## Al2B3N5 [R3m, rhombohedral], neutral vacant Al site (Va_{Al}) (site 2 of 2), simulation box of 40 atoms
HSEsol results
calculated widest DOS gap near the Fermi level EF: 2.555 eV
calculated electronic gap between occupied and empty levels: 0.000 eV

## Al6P5As [Pmm2], neutral H interstitial, 24-atom cell
HSE06 results
calculated widest DOS gap near the Fermi level EF: 1.444 eV
calculated electronic gap between occupied and empty levels: 0.000 eV

## fluorite-type CoSi2(1 1 0) surface [Fm-3m, cubic], 5.7 Å slab
PBEsol results
remark: doubtful: it includes the strain energy of another functional's geometry
γ_surf: 2.0 J m⁻²

## L10 FePt [P4/mmm], (110) surface, 9.5 Å film
WC results
remark: doubtful: it includes the strain energy of another functional's geometry
γ_surf: 2.7 J m⁻²

## Nb3In [Pm-3n], neutral In-on-Nb antisite, 32-atom cell, In-rich
PET-OMAD-S (machine-learned potential) results
ΔEf: 0.1 eV

## Al2GaIn3N6 [P3m1, trigonal]
PBEsol results
calculated widest DOS gap near the Fermi level EF: 0.569 eV
calculated electronic gap between occupied and empty levels: 0.569 eV

## NbSe8W3 [Pmm2, orthorhombic], neutral vacant Se site (Va_{Se}) (site 2 of 4), 24 atoms per supercell, pure elements as reference
PET-OMAD-S (machine-learned potential) results
remark: doubtful: it includes the strain energy of another functional's geometry
ΔEf: 3.4 eV

## Mg2PtAg [P4/mmm], (110) surface, 4.4 Å film
PBE results
remark: doubtful: it includes the strain energy of another functional's geometry
γ_surf: 1.1 J m⁻²

## Al3B8Mg [P6/mmm, hexagonal]
PBE+D3(BJ) results
enthalpy of formation: -0.1 eV per atom

## GeO6Si2 [C222, orthorhombic]
HSE06 results
remark: doubtful: it includes the strain energy of another functional's geometry
excess enthalpy over a mechanical mixture of P6222 SiO2 and P6222 GeO2: 1.917 meV atom⁻¹

## CoP2V(11-20) surface [P6_3/mmc, hexagonal], 6.6 Å slab
PBE results
mean nearest-neighbor separation: 2.213 Å
slab thickness between the outermost nuclei: 5.535 Å
closest atom–atom distance: 2.130 Å

## Co2PtNi3Si6 [Pm], neutral Ni vacancy (site 2 of 3), 24-atom cell, from the pure elements
PBEsol results
remark: doubtful: it includes the strain energy of another functional's geometry
ΔEf: 2.1 eV